Simulation summary

rev-vdW-DF2 run on Ru(dmbd)(CO)3 adsorbed on Ru/Si-terminated CsCl-type RuSi(110) precovered with 1.2 dmbd per nm², 1.7 nm² cell, dmbd: 2,3-dimethylbutadiene finished: net QTAIM charge on the adsorbate = -0.08 e, ΔΦ_ads = 0.54 eV, upper end of the adsorbate's harmonic vibrational spectrum = 3098 cm-1
optB88-vdW//rev-vdW-DF2 run on the reaction SiH2* → SiH* + H* on Ni-terminated δ-Ni2Si(100) (axes b < a < c) (remark: not checked against measurements) finished: reaction energy with each species adsorbed separately = 0.06 eV
hybrid DFT (HSE06) run on 3C-SiC, Ni_Si center (remark: a charge may not be stable; this method missed its lab check) finished: maximum stable charge state, q_max = 2 e
r2SCAN+rVV10 run on cadmium-doped HfO2, monoclinic P21/c polymorph, 3.12% cation-site substitution, 1.56% of O sites vacant as compensation, stress-free, one quasi-random Hf31CdO63 cell (remark: not checked against measurements) finished: mean optical dielectric constant = 4.55
rev-vdW-DF2 run on (2×1) reconstruction of clean Si(001), band of the Si-H stretch of SiH bonded to two Cl and Si (one mode per cell) at the reacting site after the step SiH2Cl2(g) → SiHCl2* + H* (at the two atoms of one dimer (bare Si and bare Si)), 2.4 nm² cell (remark: not checked against measurements; the product may have lower forms) finished: infrared intensity I_⊥ (per cell, field perpendicular to the surface plane) = 0.1 km/mol
DFT (r2SCAN) run on amorphous mixed oxide of indium, gallium and zinc in the atomic proportions 1:1:4, O atom (bonded to 1 Ga and 3 Zn; 3.99 Å from the defect) at an O vacancy (charge 0; the missing O was bonded to 4 Zn; nearest metals Zn at 1.7 Å, Zn at 1.8 Å, Zn at 2.0 Å, Zn at 2.1 Å and Zn at 2.8 Å) (remark: such values missed their lab check; a learned potential made the glass) finished: oxygen-17 quadrupolar coupling C_Q = -1.31 MHz, EFG tensor asymmetry = 0.57
B2GP-PLYP-D3(BJ)//ωB97X-D3(BJ) run on Cl-atom loss on electron ionization of gaseous CuCl(OH2) (products: Cu(OH2)⁺ + Cl + 2 e⁻) (remark: not checked against measurements) finished: 0 K thermochemical limit for the reaction = 10.92 eV
PBE0-D3(BJ) run on the gas-phase reaction ZrCl3(NMe2) → ZrCl3 + NMe2 finished: Zr-N bond length to the leaving ligand in the reactant = 1.973 angstrom, cumulative Wiberg-Mayer bond order of the leaving ligand to the remaining fragment = 1.14, relaxed force constant of the bond that breaks = 357 N/m, atoms-in-molecules (AIM) charge on the leaving ligand in the reactant = -0.44 e, electronic dissociation energy with fragments kept at their geometries in the reactant = 399 kJ mol⁻¹